Computed values

compound	system	functional	remark	E_seg relative to the most stable bulk Cu site (negative = bound) [eV]
Zn diffusion along the Σ13 (320)[001] symmetric tilt grain boundary in fcc Cu	-	r2SCAN	this method missed its lab check	-0.18
S diffusion along the coincidence interface of Cu(111) with Si-terminated 3C-SiC(111)	13:9 coincidence cell, rotation angle 13.9°, SiC strained by -1.4% and -1.4%	r2SCAN	this method missed its lab check; an idealized interface	-1.38